[DFT (PBEsol)] CoPt7 (space group I4/mmm): min. optical phonon freq. at Γ (imag. as negative) = 82.20 cm⁻¹
[hybrid DFT (HSE06)] ScIrGa₂ (space group Cmcm, no. 63): min. optical phonon freq. at Γ (imag. as negative) = 80.23 cm⁻¹
[DFT (PBEsol)] LaAuS2 (space group P21/m), +3.6% uniaxial strain along [100], other dimensions held: min. optical phonon freq. at Γ (imag. as negative) = 19.91 cm⁻¹, average electronic part of the relative permittivity = 6.195, directionally averaged long-wavelength refractive index = 2.489
[r2SCAN+D3(BJ)] Cs₃AuI₂ (space group I4/mmm, no. 139): min. optical phonon freq. at Γ (imag. as negative) = 14.07 cm⁻¹, average electronic part of the relative permittivity = 2.936, directionally averaged long-wavelength refractive index = 1.714, optical birefringence (extraordinary minus ordinary) = -0.003